GGA-PBE run on tetragonal intermetallic Ag2NiSn [P4/nmm], (100) surface, 8.3 Å thick finished: work function Φ = 4.18 eV
PBE+D3(BJ) run on 1T-platinum diselenide, free-standing 2D crystal, 3 layers thick finished: work function Φ = 4.64 eV
r²SCAN run on NbSiAs, film, in (100) orientation,, approximately 10 Å thick finished: work function Φ = 4.49 eV
GGA-PBEsol run on tetragonal intermetallic CoNiAl2 [P4/mmm], (110) surface, 8.2 Å thick finished: work function Φ = 4.73 eV
GGA-PBE run on Fe5Ni2 [C2/m], (100) surface, 8.2 Å film finished: work function Φ = 4.26 eV
r²SCAN run on CsCl-type RuSi [Pm-3m], (110) surface, 6.1 Å film finished: work function Φ = 4.92 eV
RPBE run on TiNbSi4 [Amm2], (010) surface, 5.3 Å film finished: work function Φ = 4.44 eV
GGA-PBE run on antifluorite diiridium phosphide, (111) surface, 6.5 Å thick finished: work function Φ = 4.91 eV
PBE+rVV10L run on SrPd2As2 [I4/mmm], (100) surface, 4.4 Å film finished: work function Φ = 3.95 eV
r²SCAN run on quaternary Heusler VFeCoAl [F-43m], (110) surface, 6.0 Å film (remark: doubtful) finished: work function Φ = 4.66 eV
GGA-PBE run on orthorhombic MoCoSi (molybdenum cobalt silicide) [Pnma], (100) surface, 9.1 Å thick finished: work function Φ = 4.78 eV
GGA-PBE run on Zr2CO [P4/mmm], (110) surface, 6.9 Å film finished: work function Φ = 2.64 eV
WC run on LiAg3 [I4/mmm], (100) surface, 4.0 Å film finished: work function Φ = 4.08 eV
GGA-PBE run on HfZrSi2 [Pmn21], (100) surface, 5.6 Å film finished: work function Φ = 3.76 eV
GGA-PBEsol run on orthorhombic WRuO4 (tungsten ruthenium oxide) [Cmmm], (010) surface, 3.4 Å thick finished: work function Φ = 5.80 eV
GGA-PBE run on orthorhombic TiSi (titanium monosilicide) [Cmmm], (010) surface, 8.4 Å thick finished: work function Φ = 3.60 eV
GGA-PBE run on TiC, (001) film, about 9 Å thick, with Zr for the outermost Ti finished: work function Φ = 3.55 eV
RPBE run on CoAl (cobalt aluminide), film, in (110) orientation,, ~8 Å thick, outermost Al replaced by Ti finished: work function Φ = 4.50 eV
GGA-PBEsol run on hexagonal intermetallic RuPt [P-6m2], (11-20) surface, 6.9 Å thick finished: work function Φ = 5.10 eV
r²SCAN run on CoSi2 (cobalt disilicide), film, in (110) orientation,, ~9 Å thick, outermost Si replaced by Ti finished: work function Φ = 4.63 eV
LDA run on monoclinic intermetallic Hf2Ta3 [C2/m], (110) surface, 8.8 Å thick finished: work function Φ = 4.25 eV
r2SCAN+SOC run on rhombohedral TiHfCN [R3m], (11-20) surface, 9.4 Å thick finished: work function Φ = 3.23 eV
GGA-PBE run on monoclinic WMoSi4 (tungsten molybdenum silicide) [C2/m], (100) surface, 3.9 Å thick finished: work function Φ = 4.47 eV
LDA run on Pt2GeSi, (100) film, about 7 Å thick (on the ordered crystal's own axes), with Ta for the outermost Ge finished: work function Φ = 4.67 eV